DFT results

[RPBE//rev-vdW-DF2] dissociation of adsorbed Cp into adsorbed cyclo[CCHCHCHCH] and an adsorbed H atom on Co(0001) (remark: not checked against measurements): energy of reaction with all species adsorbed separately = 0.69 eV